Computed values

PdFeOTe (P4/nmm) was studied in GGA-PBEsol, where its lattice constant a equals 3.867 Å, its lattice constant c equals 8.293 Å, its density equals 8.191 g/cm³, its mean distance to the nearest neighbour equals 2.331 Å, its shortest distance from Fe to its first shell of neighbours equals 1.935 Å and its longest distance from Fe to its first shell of neighbours equals 1.935 Å.
Mg2Zn3Se3Te2 (Cm) was studied in r²SCAN, where its lattice constant a equals 14.02 Å, its lattice constant b equals 4.213 Å, its lattice constant c equals 10.37 Å, its density equals 4.606 g/cm³, its mean distance to the nearest neighbour equals 2.521 Å and its β of the conventional cell equals 119.8 °.
Within r²SCAN, Co2HfGa (P4/mmm) (+1.5% biaxial strain in the (001) plane) is found to have a lattice constant a of 4.091 Å, a lattice constant c of 3.227 Å, a density of 11.26 g/cm³, a mean distance to the nearest neighbour of 2.605 Å, a shortest distance from Ga to its first shell of neighbours of 2.605 Å and a longest distance from Ga to its first shell of neighbours of 2.893 Å.
Within r2SCAN+D3(BJ), CdI2-type SnSe2 (+1% strain applied along the [0001] axis) is found to have a lattice constant a of 3.823 Å, a density of 5.777 g/cm³, a mean distance to the nearest neighbour of 2.712 Å, a shortest distance from Sn to its first shell of neighbours of 2.712 Å, a longest distance from Sn to its first shell of neighbours of 2.712 Å and a mean transverse strain of -0.081 %. When unstrained SnSe2 (P-3m1) is measured, a = 3.81, c = 6.14 Å (single crystal). When unstrained SnSe2 (trigonal, P-3m1) is measured, the density is 6.01 g/cm³.
Within r²SCAN, Ti3Ir2Pt (P4/mmm) ((001) plane strained biaxially by -1.2%) is found to have a lattice constant a of 2.853 Å, a lattice constant c of 10.94 Å, a density of 13.49 g/cm³, a mean distance to the nearest neighbour of 2.701 Å, a shortest distance from Pt to its first shell of neighbours of 2.790 Å and a longest distance from Pt to its first shell of neighbours of 2.853 Å.
Within r²SCAN, Rb2Cd2OSe2 (C2/m) is found to have a lattice constant a of 13.21 Å, a lattice constant b of 4.299 Å, a lattice constant c of 7.855 Å, a density of 4.961 g/cm³, a mean distance to the nearest neighbour of 2.523 Å and a β of the conventional cell of 121.2 °.
Within r²SCAN, Cs3Ag2Cl2Br3 (I4/mmm) (-2% strain applied along the [110] axis) is found to have a lattice constant a of 5.120 Å, a lattice constant c of 28.23 Å, a density of 4.152 g/cm³, a mean distance to the nearest neighbour of 3.032 Å, a shortest distance from Br to its first shell of neighbours of 2.643 Å and a longest distance from Br to its first shell of neighbours of 4.037 Å.
Within HSE, InAl2P2Sb (Imm2) is found to have a lattice constant a of 4.100 Å, a lattice constant b of 4.141 Å, a lattice constant c of 17.50 Å, a density of 3.940 g/cm³, a mean distance to the nearest neighbour of 2.473 Å and a mean distance from P to its 4 nearest neighbours of 2.455 Å.